| Formula | Space group | Functional | Result |
|---|---|---|---|
| Li5OBr3 | Imm2, orthorhombic | PBE | theoretical direct gap Eg^dir 4.35 eV |
| KCu4As2 | R-3m | r²SCAN | magnetic moment 0.0 Bohr magnetons per atom |
| LaB3O6 | Cc, monoclinic | HSE06 | ΔHf -2.8 eV atom⁻¹ |
| Li2AlRhS4 (lithium aluminum rhodium sulfide) | C2/c, monoclinic | HSE06 | theoretical VBM–CBM gap 2.6 eV |